Simulation summary

B3LYP-D4/C-PCM with no outer waters gives [Sn(H2PO4)2(H2O)] (solvent: water) (distorted trigonal pyramidal, singlet, ligand bound by 2 phosphoryl O, protonated at phosphoryl O ×4; ligand, in any protonation state: phosphate) a shortest Sn–O(phosphoryl) bond length of 2.160 Å, a longest Sn–O bond to the ligand's phosphoryl groups of 2.179 Å and a Sn–Ow bond distance of 2.338 Å.
RPBE//r²SCAN+rVV10 gives the reaction SiH2Cl2(g) + H* → SiH2Cl* + HCl(g) (exchange with a surface group; the molecule's Cl atom bonds to the surface group's H atom, and the rest of the molecule stays on the surface) at a surface N atom on H-covered GaN(000-1) (H on three top atoms in four, 1.05 nm² cell) (remark: not checked against measurements) an energy of adsorption before reaction, with negative values for bound states of -0.51 eV and a reaction energy ΔE, separated reactants → separated products of 0.82 eV.
RPBE//rev-vdW-DF2 predicts that the reaction Zr(CH3NCH2)(N(CH3)2)3* → Zr(N(CH3)2)3* + CH3NCH2* on Al-terminated D023-ZrAl3(110) (remark: this method puts whole depositions too far uphill) has a reaction energy with each species adsorbed separately of 0.04 eV.
r²SCAN+rVV10 predicts that a freestanding (101)-oriented monoclinic HfO2 (P21/c) thin film with a thickness of 3 cation layers (zero adsorbate coverage) (remark: not checked against measurements; the film left that phase as it relaxed, and what it became depends on the search) has a surface excess energy per unit area relative to the parent crystal, averaged over both sides of 1.530 J m-2 and an energy above the bulk monoclinic (P21/c) polymorph of 1299.6 meV per cation.
PBEsol on rescaled r²SCAN geometries gives a freestanding NW (wire axis ∥ [100], D = 0.64 nm) of nickel silicide Ni2Si (Pnma) (wire stoichiometry Ni10Si5, 15 atoms in the 1D unit cell) (remark: partly reconstructed from the ideal cut; functionals differ widely on its moments) a maximum atomic magnetic moment of 0.00 μB.
RPBE//rev-vdW-DF2 gives the reaction NO* → N* + O* on Al/Cu-terminated θ-CuAl2(101) a reaction barrier measured from the adsorbed reactant of 0.07 eV.
LAK on r²SCAN geometries predicts that an O atom (bonded to 2 Ga and 1 Zn; 3.86 Å from the defect) at interstitial H (charge -1; as H on metal; nearest metals Zn at 1.7 Å, Ga at 1.7 Å, Ga at 2.8 Å, Ga at 3.0 Å and Ga at 3.4 Å) in amorphous ternary oxide containing gallium and zinc in a mole ratio of 2 to 1 (remark: such values missed their lab check; a learned potential made the glass; usually not the lowest form at this charge) has a C_Q (e²qQ/h) of ¹⁷O of 6.26 MHz.
r²SCAN+rVV10 gives the band of the C-H stretch of CH bonded to two C, Pt and Ru (4 modes per cell) at the reacting site after the step Pt(MeCp)Me3 → C9H15Pt* + H* (Pt(MeCp)Me3 dissociates at a C-H bond of the ring's methyl) on Ru(0001) (clean) (1.0 nm² supercell) (remark: the product may have lower forms) a bond length averaged over the stretching bonds of 1.084 Å and a longitudinal interatomic force constant (Cartesian IFC) of the bond of 32.8 eV/Å².
G₀W₀@r²SCAN + r²SCAN relaxation energies gives palladium incorporated on the gallium sublattice (PdGa) in ordered Ga0.25Al0.75P (P-43m) (atomically ordered alloy) (remark: less sure for a partly filled d or f shell; a charge may not be stable; a doubtful quasiparticle; not converged with the cell's size; not checked against measurements) a (2+/+) CTL above the VBM of 0.23 eV.
r²SCAN+rVV10 predicts that a shorted MIM capacitor with Ni(001) electrodes and a tetragonal (P42/nmc) ZrO2(100) dielectric (8 cation planes thick, clamped to the polar phase's lattice, pseudocubic indices, fourfold axis in the plane along the polar phase's long axis, fcc Ni strained to fit the film, abrupt single-domain model, at the wider of its two interfaces) (remark: not checked against measurements) has a distance between the film's outermost cation plane and the first electrode plane of 2.59 Å, a corrugation of the electrode plane nearest the film of 0.26 Å, a net charge of the nearer electrode half by Bader partitioning, normalised to interface area of 1.01 e/nm², a mean magnetic moment in the electrode's first plane of 0.73 μB, a Bader atomic charge averaged over the film's outermost O atoms of -1.25 e and a maximum vertical offset Δz of the film's O from its outermost cations (positive toward the electrode) of 1.08 Å.
LAK ΔSCF on r²SCAN geometries predicts that a Ga atom (neighbours O at 1.85, 1.89, 1.97 and 2.18 Å; H at 1.67 Å; nearest metal In at 3.05 Å; 1.67 Å from the defect) at an O vacancy holding one H (charge +1; as H on metal; the missing O was bonded to 1 In, 1 Ga and 1 Zn; nearest metals Ga at 1.7 Å, In at 2.0 Å, Zn at 3.2 Å, Ga at 3.2 Å and In at 3.7 Å) in amorphous multicomponent oxide with In, Ga and Zn cations in a mole ratio of 3:2:1 (remark: not checked against measurements; a learned potential made the glass; includes a lasting rearrangement of the glass; without the cell's charged background, about 0.2 eV higher per unit of positive charge) has a ΔBE(Ga 2p) relative to the Ga mean in the defect-free film of 0.36 eV.
r²SCAN+rVV10 on r²SCAN geometries gives cleavage along a (100) plane doped with Ti at Cu sites in Cu (Fm-3m) (Ti coverage 3.92 atoms nm⁻² or 1 per 4 primitive 1×1 cells, no net cell charge, cleavage through a 1.79 Å interlayer gap) (remark: not checked against measurements) a relaxed work of separation W_sep (both surfaces combined) of 4.08 J m-2.
harmonic transition-state theory on rev-vdW-DF2 gives the reaction HiPr-amd* → iPr-amd* + H* on Ni/Si-terminated NiSi(010) (axes b < a < c) (HiPr-amd: N,N'-diisopropylacetamidine, iPr-amd: N,N'-diisopropylacetamidinate) (remark: this method missed its lab check on barriers) a base-10 logarithm of the forward reaction rate constant in s⁻¹ at 200 °C of 3.9, a base-10 logarithm of the forward reaction rate constant in s⁻¹ at 300 °C of 5.5, a base-10 logarithm of the forward reaction rate constant in s⁻¹ at 400 °C of 6.6, a lg(k_rev/s⁻¹) at 300 °C, site-normalised, unit coverages of 0.7 and a log₁₀ of the surface reaction probability per collision from the gas phase at 300 °C of 0.0.
DD-PBE0 on HSE06 geometries predicts that a pair made of boron incorporated on the magnesium sublattice and sodium incorporated on the magnesium sublattice (BMg–NaMg) in magnesium oxide MgO (charge +1, spin 1/2, about C1 symmetry, nucleus: Mg with 6 O at 2.05 to 2.15 Å, 2.15 Å from the atom with the most spin) (remark: the isotropic part lacks core polarization) has an A_iso(²⁵Mg) of 1.84 MHz and a b(²⁵Mg) = (A∥ − a)/2 of -0.28 MHz.
HSE06 + one-dimensional multiphonon theory gives C on Si's site next to a vacancy of N in β-Si3N4 (P63/m) (on the N site with 3 Si neighbours at a mean 1.73 Å, net spin 1 μB at charge 0 and 0 μB at charge -1, in a metastable form at charge -1) (remark: depends on where the coupling is taken; such values missed their lab check badly, and real capture can be far faster) a direct non-radiative multiphonon capture cross-section for electrons at 300 K, defect initially in charge state 0 of 6.5e-15 cm², a direct non-radiative multiphonon capture cross-section for electrons at 150 K, defect initially in charge state 0 of 7.6e-15 cm², a direct non-radiative multiphonon capture cross-section for electrons at 450 K, defect initially in charge state 0 of 6.7e-15 cm², an electron capture coefficient Cn at 300 K by direct multiphonon capture, initial charge state 0 of 9e-08 cm³/s and an apparent activation energy for thermally activated electron capture, from σn(T) near 300 K, capture at charge 0 of 0.00 eV.
r²SCAN+rVV10 gives Ta/Pd(111) (single adatom) (remark: this method missed its lab check on barriers; the slab's magnetism may be an artefact) a minimum activation energy for surface diffusion by hopping of 0.074 eV.
HISS predicts that cadmium incorporated on the zirconium sublattice (CdZr) in monoclinic ZrO2 (total magnetic moment 1 μB for q = +1 and 0 μB for q = 0) (remark: the same atoms are lower as another defect; the host itself traps this carrier about as well; this method missed its lab check) has a (+/0) CTL above the VBM of 1.20 eV and a (+/0) CTL below the CBM of 4.94 eV.
HSE06 ΔSCF on r²SCAN geometries predicts that an O atom (neighbours Ga at 1.86 Å (which has 5 O), Ga at 1.90 Å (5 O), In at 2.09 Å (5 O)) in amorphous ternary oxide containing indium and gallium in a mole ratio of 1 to 2 (quenched structure 8, no defects) (remark: not checked against measurements; a learned potential made the glass) has a ΔBE(O 1s) relative to the O mean in the defect-free film of -0.50 eV.
r²SCAN+rVV10 predicts that a surface S atom (bonded to H and Ge, and to In of the adsorbate; 0.2 Å below the adsorbate-free surface's top heavy atom) beside the adsorbed product of the step S-H* + InMe3 → S-InMe2* + CH4 on Ge(100)-(2×1), with one SH and one H on each dimer, and every SH on the same side of the row (coverage 0.78 per nm²) (remark: the product may have lower forms) has an interatomic distance between bonded S and H atoms of 1.35 Å, an interatomic distance between bonded S and Ge atoms of 2.30 Å and a S–In bond length to the adsorbate of 2.78 Å.
r²SCAN on r²SCAN+rVV10 geometries gives the reaction Si-Si + H2 → Si-H + H-Si of one molecule with one Si-Si bond in glassy SiO_x at x = 1.75 (Si40O70 structural model) (averaged over 2 representative bonds) (remark: barely checked against measurements; the glass is a bond-switching model; probably about 0.2 eV too low, to judge by coupled cluster on molecules; many such bonds gave no path) a relative TS energy ΔETS (w.r.t. the gas-phase reactant and guest-free glass) of 2.57 eV and a barrier height from the molecule's lowest-energy configuration adjacent to the bond of 2.58 eV.
HSE06-D3(BJ) on r²SCAN+rVV10 geometries predicts that a parallel bilayer of MgBr2 on GaSe midway between AbbA BcA and AbbA CaB stacking (sites lettered from the bottom, anions in capitals, strained to a common lattice) (remark: not checked against measurements) has a change in electrostatic potential from the bottom vacuum to the top vacuum of 78.6 mV.
DFT (PBEsol) gives wurtzite Zn0.67Mg0.33O with In on 4.17% of the cation sites and compensating vacancies on 2.08% of the cation sites (stress-free, one quasi-random Zn29Mg16In2O48 cell, single domain) (remark: the same calculation in r2SCAN+rVV10 missed its lab check) a piezoelectric tensor component d31 of -9.3 pm/V and a piezoelectric tensor component d15 of -10.7 pm/V.
binary-encounter-Bethe (BEB) theory on G0W0 levels//ωB97X-D3(BJ) predicts that gaseous Fe(CO)4(PMe3) (name: tetracarbonyl(trimethylphosphine)iron) (remark: not checked against measurements) has a total cross section for ionization by electron impact at 8 eV of 0.104 Å², a total cross section for ionization by electron impact at 10 eV of 0.688 Å², a total cross section for ionization by electron impact at 12 eV of 1.46 Å², a total cross section for ionization by electron impact at 15 eV of 3.08 Å², a total cross section for ionization by electron impact at 20 eV of 8.70 Å² and a total cross section for ionization by electron impact at 30 eV of 17.8 Å².
rev-vdW-DF2 predicts that the ScBr3 adsorbate on the Al3Sc(111) slab with mixed Al–Sc termination and a pre-existing adlayer of 5.2 C2H5 units per nm² (1.16 nm² surface supercell) (remark: this method missed its lab check on clean surfaces; it binds differently on the clean surface) has an adsorption energy difference from the bare surface (positive if weaker) of 1.86 eV.
HSE06 on r²SCAN geometries gives a Ga atom (bonded to 4 O; 3.04 Å from the defect) at an O vacancy holding one H (charge -1; as H on metal; the missing O was bonded to 1 Ga and 2 Zn; nearest metals Zn at 1.5 Å, Ga at 1.6 Å, Zn at 1.9 Å, Ga at 3.2 Å and Zn at 3.2 Å) in amorphous ternary oxide containing gallium and zinc in a mole ratio of 1 to 2 (remark: such values missed their lab check; a learned potential made the glass; metals trap two of the electrons, and in HSE06 such forms are almost never as stable as charge +1) a NQCC C_Q for Ga-71 of 11.9 MHz.
harmonic transition-state theory on RPBE//rev-vdW-DF2 gives the reaction CoH(PF3)4* → Co(PF3)4* + H* on Co/Si-terminated CoSi(100) precovered with 12.8 Si per nm² (1.56 nm² cell) (remark: no saddle was found on the path) a lg(k_rev/s⁻¹) at 300 °C, site-normalised, unit coverages of 3.0 and a log₁₀ of the surface reaction probability per collision from the gas phase at 300 °C of -11.9.
r2SCAN meta-GGA gives a Ga atom (with a share of the trapped electrons; neighbours O at 1.91, 1.93 and 1.95 Å; nearest metal Zn at 2.52 Å; 2.56 Å from the defect) at interstitial H (charge -1; as a hydroxyl; nearest metals Zn at 2.4 Å, Ga at 2.6 Å, Zn at 2.6 Å, Ga at 2.7 Å and Zn at 2.8 Å) in amorphous multicomponent oxide with In, Ga and Zn cations in a mole ratio of 1:1:4 (remark: a learned potential made the glass; the structure isn't a minimum in HSE06; it may ionize in a larger cell; metals trap two of the electrons, and in HSE06 such forms are almost never as stable as charge +1; includes a lasting rearrangement of the glass) a s-electron gain inside the atomic sphere vs. the same atom with no defect of 0.13.
DD-RSH-CAM predicts that vanadium (V, which isn't a vacancy) on Pb's site in Pb2ZrTiO6 (R3m) (on the 3a site with 9 O neighbours at a mean 2.77 Å) has a distance between V and its nearest neighbor O in the -1 charge state of 2.01 Å, a displacement of V from the lattice site in charge state -1 of 0.73 Å, a distance between V and its nearest neighbor O in the -3 charge state of 2.09 Å and a displacement of V from the lattice site in charge state -3 of 1.37 Å.
r²SCAN+rVV10 predicts that zb-GaN:Sr,Hf with Sr on 8.33% and Hf on 8.33% of cation sites (σ = 0, single SQS configuration, Ga40Sr4Hf4N48) has a V per cation of 24.41 Å³.
r2SCAN meta-GGA predicts that diffusion of the pair of substitutional Ti and a vacancy on Si sites in bulk C11b WSi2 (remark: not checked against measurements) has a migration energy barrier of 1.25 eV.
LC-ωPBE-D3(BJ)/SMD//B3LYP-D4 gives the aqueous reaction step SiF3(Si(GeH3)3) + H2O2 → SiF3(OSi(GeH3)3) + H2O (non-ionized species at 1 mol·L⁻¹ in pure water, solvent not modeled explicitly) (remark: checked against only a few measurements) a ΔG at 25 °C of -489.6 kJ/mol.
r²SCAN molecular dynamics gives the recoil ejection of AlCl from the surface of initially clean Al(111) with 1.2 Cl atoms added per nm² (kick along the outward normal to the group fragment of 1 Al and 1 Cl as a whole, which has 6 Al-Al bonds to the surface and whose Al lies 2.18 Å below the highest atom, 0.83 nm² cell at 0 K, one trajectory after a recoil of 2.819 eV) a kinetic energy of the fragment of 1 Al and 1 Cl along the normal (at 17.19 fs) of 2.70 eV, a kinetic energy of the fragment of 1 Al and 1 Cl along the normal (at 35.85 fs) of 2.31 eV, a kinetic energy of the fragment of 1 Al and 1 Cl along the normal (at 57.03 fs) of 1.63 eV, a kinetic energy of the fragment of 1 Al and 1 Cl along the normal (at 80.34 fs) of 0.98 eV, a kinetic energy of the fragment of 1 Al and 1 Cl along the normal (at 115.4 fs) of 0.48 eV and a kinetic energy of the fragment of 1 Al and 1 Cl along the normal (at 162.15 fs) of 0.26 eV.